vdW-DF2 predicts that Ta3S2 in No. 139 (remark: without LO-TO splitting) has a highest phonon wavenumber at q = 0 (without LO–TO splitting) of 276 cm-1.

DFT-PBEsol gives BaB2HfO6 in No. 167 (remark: without LO-TO splitting) a highest phonon wavenumber at q = 0 (without LO–TO splitting) of 1248 cm-1.

HSE03 gives KCuTe in No. 63 (remark: doubtful: it relaxed to a cell whose proportions differ from the given one's by over 8%; without LO-TO splitting) a highest phonon wavenumber at q = 0 (without LO–TO splitting) of 268 cm-1.

DFT-PBEsol gives BaPtGa in No. 129 (remark: without LO-TO splitting) a highest phonon wavenumber at q = 0 (without LO–TO splitting) of 181 cm-1.

PET-OMAD-S (machine-learned potential) predicts that Zn4SeTe3 in No. 121 (remark: without LO-TO splitting) has a highest phonon wavenumber at q = 0 (without LO–TO splitting) of 202 cm-1.

DFT-PBEsol predicts that Mg4NiRh in No. 65 (-2% biaxial strain in the (010) plane) (remark: without LO-TO splitting) has a highest phonon wavenumber at q = 0 (without LO–TO splitting) of 320 cm-1.

DFT-PBEsol gives Hg6ZnS2Se5 in No. 160 (remark: without LO-TO splitting) a highest phonon wavenumber at q = 0 (without LO–TO splitting) of 259 cm-1.

DFT-r2SCAN gives RbCsMgBrCl3 in No. 107 (+3% biaxial strain in the (001) plane, other dimensions held) (remark: without LO-TO splitting) a highest phonon wavenumber at q = 0 (without LO–TO splitting) of 278 cm-1.

DFT-r2SCAN gives Ba2AgGa in R3m (remark: without LO-TO splitting) a highest phonon wavenumber at q = 0 (without LO–TO splitting) of 146 cm-1.

PET-MAD-S 1.6 (machine-learned potential) predicts that TaNi2Al in No. 225 (+1% biaxial strain in the (001) plane) (remark: without LO-TO splitting) has a highest phonon wavenumber at q = 0 (without LO–TO splitting) of 296 cm-1.

DFT-PBEsol gives SrLaAgSSe2 in No. 63 (remark: without LO-TO splitting) a highest phonon wavenumber at q = 0 (without LO–TO splitting) of 246 cm-1.

PET-OMAD-S (machine-learned potential) gives CsKCd2As2 in P4mm (remark: without LO-TO splitting) a highest phonon wavenumber at q = 0 (without LO–TO splitting) of 166 cm-1.